Crystal	Symmetry	Case	Method	Remark	Electron affinity [eV]	expt.
trigonal Sc$_2$GaN$_3$(10-10) surface	P-3m1, #164	10.8 Å slab	DFT (PBE)	-	3.2	-
orthorhombic MgPbS$_2$(010) surface	Pmmn, #59	14.2 Å slab	DFT (PBE)	-	3.3	-
beta-TaNO(001) surface	-	5.1 Å slab	DFT-LDA	-	5.3	-
monoclinic In$_3$Al$_2$GaN$_6$(010) surface	Cm, #8	10.0 Å slab	PBE0@PBE	-	3.9	-
dibismuth tritelluride (Bi$_2$Te$_3$)	-	isolated sheet	HSE06 hybrid DFT	-	4.3	-
orthorhombic LaSO(110) surface	Cmce, #64	10.9 Å slab	PBEsol+D3(BJ)	-	1.7	-
rhombohedral Hf$_3$S$_5$Se	R3, #146	isolated sheet, 3L	DFT-LDA	-	5.5	-
orthorhombic InGaAlAs$_3$(010) surface	Imm2, #44	4.2 Å slab	DFT (PBEsol)	-	3.9	-
alpha-cristobalite silicon(IV) oxide(100) surface	-	7.6 Å slab	PBE+D3(BJ)	-	2.4	SiO2 (amorphous): electron affinity = 0.9 eV (300 K, approximate)
tetragonal digallium pentatelluride (Ga$_2$Te$_5$)	I4/m, #87	(100) surface, 11.8 Å slab	HSE06@PBE	-	4.2	-
trigonal ordered In$_{0.5}$Ga$_{0.5}$N(11-20) surface	P3m1, #156	10.1 Å slab	PBE+D4	-	4.6	-
orthorhombic Si$_2$CN$_4$(100) surface	Aea2, #41	13.8 Å slab	PBE+D3	-	3.1	-
orthorhombic diantimony tritelluride (Sb$_2$Te$_3$)	Pnma, #62	isolated sheet, 1L	PBE0@PBE	-	3.5	-
trigonal ordered Ge$_{0.75}$Si$_{0.25}$(11-20) surface	P3m1, #156	H-terminated 9.9 Å slab	DFT (PBE)	-	3.4	-
2H-Si$_{0.5}$Ge$_{0.5}$(11-20) surface	-	H-terminated 3.9 Å slab	DFT (PBEsol)	-	2.6	-
monoclinic ordered W$_{0.5}$Mo$_{0.5}$S$_2$	Pm, #6	isolated sheet, 3L	revTPSS	doubtful	4.3	-
rhombohedral ordered Cd$_{0.5}$Zn$_{0.5}$Te(11-20) surface	R3m, #160	6.8 Å slab	DFT (PBE)	-	3.7	-
trigonal GaAl$_2$P$_3$(11-20) surface	P3m1, #156	9.7 Å slab	DFT (PBE)	-	4.6	-
monoclinic ordered Mg$_{0.5}$Cd$_{0.5}$Cl$_2$	C2/m, #12	isolated sheet, 2L	r2SCAN meta-GGA	-	3.5	-
Ga2TeSe	R3m	sheet, 2 layers	DFT-LDA	doubtful	4.1	-
θ-Al2O3	C2/m	(100) surface, 11.6 Å film	HSE06@PBE	-	2.0	Al2O3 (amorphous): electron affinity = 3 eV
A-type Y2O3	P-3m1	(0001) surface, 11.8 Å film	DFT (PBEsol)	-	2.2	Y2O3 (Ia-3): electron affinity = 1.84 eV
trigonal ordered Si$_{0.5}$Ge$_{0.25}$Sn$_{0.25}$(11-20) surface	P3m1, #156	H-terminated 6.2 Å slab	DFT (PBE)	-	3.1	-
CaHBr	P4/nmm	sheet, 1 layer	PBE+D3	-	2.6	-